Computed values

1. CsTiI3 (No. 194), under biaxial strain of +1% in the (10-10) plane: r²SCAN net magnetization 0.40 μB per atom